At the PBEsol+DMFT level, Ru_Bi in Bi2O2Se (bismuth oxyselenide) (space group I4/mmm) (doped with 6.25% ruthenium) shows a largest persistent d-electron local moment in the paramagnet of 4.447 μ_B and a maximum equal-time d-shell moment of 4.499 μ_B.

According to r2SCAN meta-GGA, the (001) CoCu2Al8 surface (space group C2/m) (14.9 Å thick layer) has a specific surface energy of 1.23 J m⁻².

At the HSE06 hybrid DFT level, W_Mn in Heusler MnCo2Si (substitution level 1/8) (remark: doubtful: it includes the strain energy of another functional's geometry) shows a substitutional energy of -0.04 eV.

According to HSE06 hybrid DFT, Eu2Ca4Sn3Pb5 (space group C2) (remark: doubtful: it includes the strain energy of another functional's geometry) has a mixing energy relative to EuCa2Sn4 and EuCa2Pb4 in the Immm structure of 10.06 meV/atom.

At the r2SCAN meta-GGA level, Vac_Co⁰ in Ti5Co (space group P63/mmc) (supercell of 36 atoms, under titanium-rich conditions) shows a defect formation energy of 1.19 eV.

According to DFT (PBEsol), the (110) surface of Rb2VF2Cl4 (space group C2/m) (22.4 Å film) has a maximum local spin moment of 0.763 μ_B.

According to sX-LDA, a two-dimensional structure of H2HgNCl (space group Pmma) (2L) has a calculated E_gap of 2.01 eV.

At the HSE06 hybrid DFT level, Vac_Mo⁰ in Sc2MoO6 (space group P42/mnm) (36-atom supercell) shows a calculated largest energy gap near the Fermi level of 2.271 eV, a calculated ε(lowest unoccupied) − ε(highest occupied) of 2.271 eV, a total spin magnetic moment of the cell of 2 μ_B and a maximum local spin moment of 0.827 μ_B.

At the HSE06 hybrid DFT level, the (10-10) LuAuIn surface (space group P-62m) (20.0 Å thick layer) shows an electron work function of 3.81 eV.

According to vdW-DF-C09, W3RuIr2 (space group P4/mmm) has a D(E) averaged from about 0.2 eV below to about 0.2 eV above E_F of 0.656 states/eV per atom.

At the rVV10 level, Mg_Ti in ordered Zr0.5Ti0.5Te2 (space group P2/m) (substitution level 1/4) shows a D(E) averaged from about 0.4 eV below to about 0.4 eV above E_F of 0.393 states/eV per atom.

According to HSE06 hybrid DFT, a (11-20) slab of CsAuF6 (cesium hexafluoroaurate) (space group R-3m) (12.1 Å thick layer) has a calculated E_gap of 4.58 eV.

At the r2SCAN+SOC level, YScCSe (space group P63mc) shows a D(E) averaged from about 0.4 eV below to about 0.4 eV above E_F of 0.056 states/eV per atom.

According to DFT (PBEsol), YFeCrSi2 (space group I-4m2) has a polycrystalline transverse sound velocity of 3.530 km/s and a Debye temperature derived from elastic moduli of 473.5 K.

At the BEEF-vdW level, Ag2CuSnSe4 (space group I-42m) (remark: doubtful: it includes the strain energy of another functional's geometry) shows a ΔH_f of -0.19 eV/atom.

According to MVS, Pd_Pt⁰ (12-fold site) in Pt2PdAl (space group Fmmm) (32-atom supercell) has a D(E) averaged from about 0.4 eV below to about 0.4 eV above E_F of 0.514 states/eV per atom.